DFT (r2SCAN) gives Hf7SiO16 (P1) a mean Bader charge (Hf) of 2.73 e, a mean Bader charge (Si) of 3.29 e and a mean Bader charge (O) of -1.40 e.